diamond cubic Si in Fd-3m, B on Si's site next to interstitial Cr, charge 0, spin 5/2, about C3v symmetry, nucleus: Si with 4 Si at 2.36 to 2.41 Å and 1 Cr at 2.79 Å, 2.79 Å from the atom with the most spin, mean of 3 alike by r2SCAN on HSE06 geometries (remark: the isotropic part lacks core polarization) -> ²⁹Si Fermi contact term 0.19 MHz, axial component b of the ²⁹Si hyperfine tensor (A∥ = a + 2b) -1.50 MHz